BiRh2Sb [P21/m, No. 11], spin polarisation off
functional: r²SCAN
B0: 131 GPa

PtNiCr [Imm2, No. 44]
functional: r²SCAN
B0: 195 GPa